Calculated properties

Task: estimate the r2SCAN on HSE06 geometries result for substitutional Li on the Al site next to substitutional C on the N site (Li_{Al}–C_{N}) in AlN (charge -2, spin 1/2, about C3v symmetry, nucleus: N with 4 Al at 1.87 to 1.94 Å, 2.95 Å from the atom with the most spin, mean of 3 alike).
Answer: ¹⁴N NQCC 0.15 MHz and integrated spin magnetization in the atom's Voronoi volume 0.036 electrons

Task: estimate the r2SCAN on HSE06 geometries result for substitutional K on the Ga site (K_{Ga}) in GaN (charge 0, spin 1, about Cs symmetry, nucleus: N with 4 Ga at 1.92 to 1.96 Å, 2.84 Å from the atom with the most spin, mean of 2 alike).
Answer: ¹⁴N NQCC -0.19 MHz and integrated spin magnetization in the atom's Voronoi volume 0.046 electrons